Computed values

1. ($\bar{1}$11) facet of monoclinic HfO$_{2}$ bearing 2.3 terminal and 6.9 bridging chlorine atoms per square nanometer, tricarbonyl(2,3-dimethylbutadiene)ruthenium adsorbed, 1.31 nm² supercell: transition-state theory on r2SCAN+rVV10 (remark: not checked against measurements; includes the strain of a crowded layer) base-10 logarithm of the rate constant for desorption of the intact molecule in s⁻¹ at 150 °C 12.0